First-principles data

compound & space group & system & method & remark & result \\
\hline
BiPdSe & P2$_{1}$3, No. 198 & r2SCAN structure & HSE06 & - & ρ₀ × λ, isotropic constant electron mean free path 29.6 ×10⁻¹⁶ Ω m² \\
three-step thermal ALD of TiAl on aluminum-terminated γ-phase TiAl(110) with TiF4, AlCl3 and H2 dosed in that order & - & doses: 10 Pa for 2 s then 100 Pa for 10 s then 100 Pa for 10 s, with 5 s purges & a mean-field microkinetic model on rev-vdW-DF2 (worse than guessing on published processes) & this model missed its lab check; saturation is unsure, as dense layers rebuild the surface; no growth of TiAl, with solid TiCl2 favoured; that may be false, as this functional puts deposition too far uphill & net growth per cycle (GPC) of Al at 100 °C 0.00 atoms/nm²; net growth per cycle (GPC) of Ti at 100 °C 0.00 atoms/nm² \\